## InB₃P₄ in P3m1
SOGGA results
remark: doubtful: it includes the strain energy of another functional's geometry
formation enthalpy: -0.13 eV per atom

## AlBN₂ in P3m1
PET-OMat-S (machine-learned potential) results
formation enthalpy: -0.98 eV per atom

## LuHgSn2 in P4/nmm
r²SCAN-L results
remark: doubtful: it includes the strain energy of another functional's geometry
formation enthalpy: -0.25 eV per atom

## HfZr₂Mn₃ in P3̄m1, FM spin arrangement
PBEsol results
formation enthalpy: -0.08 eV per atom

## BaScGa2O6 in R-3
r2SCAN results
formation enthalpy: -2.49 eV per atom

## Mg₃VRh₄ in R3̄m
r2SCAN results
formation enthalpy: -0.55 eV per atom

## Ba₃Mg₃In₂Ga in P6̄2m
HSE06 results
formation enthalpy: -0.28 eV per atom

## PbAl₂SnO₆ in Amm2
WC results
remark: doubtful: it includes the strain energy of another functional's geometry
formation enthalpy: -2.09 eV per atom

## BaTi₂PbO₆ in P4/mmm
LDA results
remark: doubtful: it includes the strain energy of another functional's geometry
formation enthalpy: -3.18 eV per atom

## AgCu₃In in P1̄
r2SCAN results
remark: doubtful: it includes the strain energy of another functional's geometry
formation enthalpy: 0.04 eV per atom

## Sc4Ag2PdAl in R-3m
PBEsol results
formation enthalpy: -0.50 eV per atom

## Mg6CuGa2 in P-62m
HSE06 results
formation enthalpy: -0.12 eV per atom